{"compound": "pristine ruthenium (0001) substrate", "system": "surface Ru atom (bonded to 9 Ru, and to N of the adsorbate; 0.1 Å above the adsorbate-free surface's top heavy atom) beside reacted SiH2(NHtBu)2 (split into C8H21N2Si (on Ru) and H (on Ru)), adsorbate coverage of 0.63 per nm²", "method": "r2SCAN on r2SCAN+rVV10 geometries", "remark": "other products may be lower", "ground-state Bader charge of Ru [e]": 0.11, "q_Bader(Ru) with the core hole (hole charge included) [e]": -0.18}
{"compound": "clean RuAl(110) slab", "system": "surface Ru atom (bonded to 6 Al and 4 Ru, and to Ga of the adsorbate; level with the adsorbate-free surface's top heavy atom) beside reacted GaCl3 (split into ClGa (on Ru) and 2 × Cl (on Al and Ru)), adsorbate coverage of 1.00 per nm²", "method": "r2SCAN on r2SCAN+rVV10 geometries", "remark": "other products may be lower", "ground-state Bader charge of Ru [e]": -1.91, "q_Bader(Ru) with the core hole (hole charge included) [e]": -1.75}